Q: What does r²SCAN give for interstitial O near the interface of amorphous SiO2 on amorphous InGaZnO4 (1.8 Å into the amorphous SiO2 from interface 1, bonded to 2 Si at charge +2, bonded to 2 Si at charge -2) (remark: one site in one model; one charge is only metastable; includes a wider rearrangement of the stack; the defect moves or rebonds away from this site; not converged with the cell's size; the same calculation in HSE06 missed its lab check)?
A: The thermodynamic charge-state transition energy (+1/0) measured from the valence band top of amorphous InGaZnO₄ is -0.06 eV.

Q: What does HSE06 give for an O vacancy with added NH near the interface of amorphous Al₂O₃ on amorphous InGaZnO₄ (5.1 Å deep in a-Al₂O₃, measured from interface 1) (remark: one site in one model; a metastable level; the passivant doesn't stay bonded at the defect; this method missed its lab check)?
A: The thermodynamic charge-state transition energy (+2/+1) measured from the valence band top of amorphous InGaZnO₄ is 1.66 eV.